Computed values

Compound & Space group & Method & Remark & Hole eff. mass (directional harmonic avg.) [m_0] \\
\hline
PbIn4P4Se & R3m & r2SCAN+rVV10 & doubtful & 0.290 \\